At the GGA-PBEsol level, a Hf_Te^{0} center in Hf6PtTe2 [P31m, no. 157] (relative to the pure elements, supercell of 27 atoms) shows an E_form of 2.35 eV.
According to GGA-PBEsol, a N_C center in trigonal Ti2C [R-3m, no. 166] (1-in-12 replacement) (remark: doubtful: it relaxed to a cell whose proportions differ from the given one's by over 8%) has a D(E) averaged from about 0.4 eV below to about 0.4 eV above EF of 0.652 states/eV per atom.
According to GGA-PBEsol, Pb2MgGeSe2S2 [C2] has a cell volume per atom of 23.3 A^3/atom.
According to r²SCAN+SOC, a Nb_Zr center (site 1 of 4) in Zr5Te6 [P-3m1, no. 164] (1-in-15 replacement) has a ΔE_sub of 1.66 eV.
At the rVV10 level, an As_S center (site 1 of 8) in Hf2ZrNbS8 [P3m1, no. 156] (1-in-24 replacement) shows a ΔE_sub of 2.80 eV.
According to r²SCAN, a (0001) slab of YbAl2Ge2 (film thickness ~14 Å) (remark: doubtful: the gap is so narrow that the bands may be crossed or inverted; 4f levels left out) has a calculated energy band gap of 0.11 eV.
According to PET-OMat-S (machine-learned potential), a V_Ni^{0} center (5-fold site) in Sr2CuNi3Sb4 [P-4m2, no. 115] (relative to the pure elements, supercell of 30 atoms) has an E_form of 0.61 eV.
At the HSE12 level, a (001) slab of Pb5S4Se [I4/m, no. 87] (11.9 Å thick film) shows an EA of 2.70 eV.
According to r²SCAN, a W_Ta center in Ta4AlSi [I422, no. 97] (1-in-16 replacement) has a unit cell dimension a of 6.238 Å, a unit-cell edge length c of 5.058 Å, a doped-site bond distance d_avg, averaged over the 15 nearest neighbours of 3.032 Å and a relative change in volume per atom of -0.673 %.
According to r²SCAN, a (100) slab of MnPt7Ge2 [I4/mmm, no. 139] (7.9 Å thick film) has an average nearest-neighbor distance of 2.530 Å, a z_max − z_min of the slab's atomic positions of 6.307 Å and a shortest interatomic distance of 2.439 Å.
At the LDA level, an As_i^{0} center in Ca8As5P [I-4, no. 82] (relative to the pure elements, supercell of 28 atoms) (remark: doubtful: it includes the strain energy of another functional's geometry) shows an E_form of -0.15 eV.
According to HISS, a (100) slab of Zn2SnSiAs4 [I-42m, no. 121] (5.7 Å thick film) has a calculated minimum direct band gap of 1.014 eV.
According to r²SCAN+rVV10, a neutral Nb vacancy (site 3 of 5) in Nb14FePt [P4/mmm] (32-atom cell, from the pure elements) has an E_form of 1.91 eV.
At the GAM level, the (11-20) surface of Y2PTe [R-3m] (8.1 Å film) shows a D(E) averaged from about 0.2 eV below to about 0.2 eV above EF of 0.525 states/eV per atom.
At the MVS level, a (11-20) slab of BaSbAs [P3m1, no. 156] (9.6 Å thick film) shows a work function φ of 3.55 eV.
According to HSE, a P_i^{0} center in In8P7As [Pmmm, no. 47] (relative to the pure elements, supercell of 32 atoms) (remark: doubtful: it includes the strain energy of another functional's geometry) has an E_form of 0.34 eV.